DFT results

TaSnS4, two-dimensional (2D) nanosheet by PW91 → D(E) averaged from about 0.2 eV below to about 0.2 eV above E_F 0.419 states/eV per atom